Calculated properties

Calculations on SnIBr₂ (C2/m) (biaxially strained by -3% in the (001) plane) with r²SCANh yield a calculated band gap E_g of 2.9 eV.

Calculations on BaPbTi₂O₆ (Pmm2) (in the BaPbSn₂O₆ lattice) with TPSS yield a calculated band gap E_g of 1.9 eV.